First-principles data

## Zn4Se2TeS in I-42m, neutral Se vacancy, 32-atom cell
DFT (PBEsol) results
computed widest DOS gap near the Fermi level E_F: 1.543 eV
computed energy separation between the highest filled and lowest empty states: 1.543 eV